Neutral antisite Ge on the C sublattice (Ge_C) (site 2 of 4) in SiGe3C4 [Cm, No. 8] (32-atom cell) was studied in DFT-r2SCAN, where its mean radial displacement of the defect's first coordination shell (positive outward) equals 0.212 Å and its largest host-atom relaxation distance equals 0.296 Å.
A neutral Co-on-W antisite in WCo2Ni [I-4m2] (36-atom cell) was studied in DFT-r2SCAN, where its mean radial displacement of the defect's first coordination shell (positive outward) equals -0.023 Å and its largest host-atom relaxation distance equals 0.048 Å.
Within DFT-r2SCAN, a neutral vacant Fe site (Va_Fe) (next to 8 Ni and 4 Pt) in Fe4Pt3Ni9 [Cmmm, No. 65] (32-atom cell) is found to have a mean radial displacement of the defect's first coordination shell (positive outward) of -0.020 Å and a largest host-atom relaxation distance of 0.070 Å.
A neutral vacant Pt site (Va_Pt) in Ba2Pt6GaGe [R-3m, No. 166] (30-atom cell) was studied in DFT-r2SCAN, where its mean radial displacement of the defect's first coordination shell (positive outward) equals 0.067 Å and its largest host-atom relaxation distance equals 0.300 Å.